{"compound": "orthorhombic La2NTe", "space_group": "Cccm, no. 66", "system": "neutral V(Te), vs. pure elements, 32 atoms/cell", "method": "DFT (r2SCAN)", "formation energy [eV]": 3.77}
{"compound": "orthorhombic TaMoW2B2", "space_group": "Cmmm, no. 65", "method": "HSE12s+SOC", "computed band gap [eV]": 0.00}
{"compound": "orthorhombic MgV2O4", "space_group": "Imma, no. 74", "system": "Al(Mg), on 1 of 4 sublattice sites", "method": "hybrid DFT (HSE06)", "density of states within about 0.4 eV of the Fermi level [states/eV per atom]": 0.068, "spin polarisation near the Fermi level [%]": 100, "net spin moment of the cell [μB]": 17, "largest spin moment on one atom [μB]": 1.849}
{"compound": "(001)-oriented orthorhombic Y2GeAs surface", "space_group": "Cmcm, no. 63", "system": "7.9 Å thick layer", "method": "DFT (r2SCAN)", "density of states within about 0.2 eV of the Fermi level [states/eV per atom]": 0.431}